Simulation summary

F diffusion along the coincidence interface of W(110) with N-terminated TiN(111), matched at 14:13 surface cells, rotated by 0.8°, TiN strained by 0.8% and -2.2%
functional: DFT-r2SCAN
remark: this method missed its lab check; an idealized interface
F_W–V_W pair migration barrier along [-111]: 2.57 eV
F_W–V_W pair migration barrier along [1-12]: 2.57 eV